Computed values

- the gas-phase dissociation As(OH)⁻ → As + OH⁻: ωB97M-V//ωB97X-D3(BJ) (remark: not checked against measurements) dissociation energy at 0 K 2.33 eV
- gas-phase cleavage of HfCl4(PH3)⁺ into HfCl4 and PH3 with charge retention on PH3: ωB97M-V//ωB97X-D3(BJ) (remark: not checked against measurements) dissociation energy at 0 K 0.50 eV
- gas-phase fragmentation of the SO2Cl⁻ anion to O⁻ and neutral SOCl: ωB97M-V//ωB97X-D3(BJ) (remark: not checked against measurements) dissociation energy at 0 K 6.28 eV
- NH2⁻ + ZrCl(NH2) fragmentation channel of gas-phase ZrCl(NH2)2⁻: ωB97M-V//ωB97X-D3(BJ) (remark: not checked against measurements; a ground state's spin is unsure) dissociation energy at 0 K 4.39 eV
- GeClI⁻ + Cl dissociation channel of isolated GeCl2I⁻: ωB97M-V//ωB97X-D3(BJ) (remark: not checked against measurements) dissociation energy at 0 K 4.23 eV
- gas-phase dissociation SiH3(OMe)⁺ → SiH2(OMe) + H⁺: ωB97M-V//ωB97X-D3(BJ) (remark: not checked against measurements) dissociation energy at 0 K 7.30 eV
- removal of one neutral fluorine atom from SeHF⁺ in vacuum to leave SeH⁺: ωB97M-V//ωB97X-D3(BJ) (remark: not checked against measurements) dissociation energy at 0 K 3.23 eV
- gas-phase dissociation ZnEt2(PMe3)⁻ (in loosely held pieces) → ZnEt(PMe3) + C2H5⁻: ωB97M-V//ωB97X-D3(BJ) (remark: not checked against measurements; the ion is at best metastable; a dipole-bound anion wouldn't show in this basis) dissociation energy at 0 K 2.52 eV
- loss of O⁺ from gas-phase MnOF2⁺ leaving neutral MnF2: ωB97M-V//ωB97X-D3(BJ) (remark: not checked against measurements; the double hybrid and the other functionals disagree; spin-contaminated) dissociation energy at 0 K 4.69 eV
- gas-phase dissociation MgH(OEt)⁺ → MgH⁺ + OEt: ωB97M-V//ωB97X-D3(BJ) (remark: not checked against measurements; a structure keeps a stray imaginary mode) dissociation energy at 0 K 2.08 eV
- loss of Cl⁺ from gas-phase IrOCl3⁺ leaving neutral IrOCl2: ωB97M-V//ωB97X-D3(BJ) (remark: not checked against measurements) dissociation energy at 0 K 4.87 eV
- gas-phase dissociation PhPO3H2⁺ → Ph + PO(OH)2⁺, parent molecule: phenylphosphonic acid: ωB97M-V//ωB97X-D3(BJ) (remark: not checked against measurements) dissociation energy at 0 K 3.20 eV